When the chalcopyrite cadmium germanium diarsenide (103) surface is calculated with r²SCAN, the surface energy is 0.62 J/m².
We ran r²SCAN on the hexagonal Si1 Ta2 V3 (112̄3) surface [No. 194] and found that its surface energy is 2.91 J/m².
When the orthorhombic Al2 Gd1 O6 Y1 (210) surface [No. 31] is calculated with r²SCAN, the surface energy is 1.75 J/m².
When the rhombohedral K4 Sb10 Sn6 Zn7 (112̄0) surface [No. 161] is calculated with r²SCAN, the surface energy is 0.37 J/m².
We ran r2SCAN+U on the tetragonal Cs2 Mn2 O5 Rb4 (110) surface [No. 136] (remark: may be polar) and found that its surface energy is 0.32 J/m².
When the rhombohedral Al2 C1 (011̄2) surface [No. 166] is calculated with r2SCAN+D4, the surface energy is 1.19 J/m².
We ran r²SCAN on the rhombohedral tritungsten carbide (112̄3) surface [No. 167] and found that its surface energy is 3.05 J/m².
We ran r²SCAN on the tetragonal Au4 Pd2 Sc3 (114) surface [No. 139] and found that its surface energy is 1.35 J/m².
When the hexagonal Ir4 Os1 Pt1 Sb6 Ta3 Y3 (112̄2) surface [No. 189] is calculated with r²SCAN, the surface energy is 1.07 J/m².
When the orthorhombic B2 Re1 Y1 (011) surface [No. 62] is calculated with r²SCAN, the surface energy is 2.32 J/m².
We ran r²SCAN on the monoclinic Bi1 Lu2 Sc2 Si1 Te2 (101) surface [No. 12] and found that its surface energy is 0.57 J/m².
We ran r2SCAN+rVV10 on the cubic Se3 Te1 Zn4 (110) surface [No. 215] and found that its surface energy is 0.50 J/m².
When the tetragonal Ge1 Li1 (114) surface [No. 141] is calculated with r²SCAN, the surface energy is 0.57 J/m².
When the (10-17) surface of Ti2W3Re2Os [R-3m] is calculated with r²SCAN, the surface energy is 3.72 J/m².
We ran r²SCAN on the cubic C3 Ca2 (111) surface [No. 220] and found that its surface energy is 0.92 J/m².
We ran r2SCAN+rVV10 on the tetragonal Al2 Ge1 Te1 (101) surface [No. 122] (remark: may be polar) and found that its surface energy is 0.96 J/m².
When the orthorhombic Mo4 V1 W4 (133) surface [No. 69] is calculated with r²SCAN, the surface energy is 3.29 J/m².
When the tetragonal Co8 Pt1 (100) surface [No. 139] is calculated with r²SCAN, the surface energy is 2.39 J/m².
We ran r²SCAN on the trigonal Ga1 Mg1 Mo1 Ta9 (0001) surface [No. 158] and found that its surface energy is 2.33 J/m².
We ran r²SCAN on the hexagonal B4 S1 Sc4 Si1 (112̄0) surface [No. 187] and found that its surface energy is 1.63 J/m².
When the tetragonal Be1 Mg1 O2 (101) surface [No. 122] is calculated with r2SCAN+rVV10, the surface energy is 1.81 J/m².
We ran r²SCAN on the tetragonal Co3 Fe8 Pt1 (211) surface [No. 139] and found that its surface energy is 2.70 J/m².
When the (130) surface of VW [Cmmm] is calculated with PBEsol, the surface energy is 3.54 J/m².
When the orthorhombic As1 Hf1 Li1 O5 (001) surface [No. 62] is calculated with r²SCAN, the surface energy is 0.84 J/m².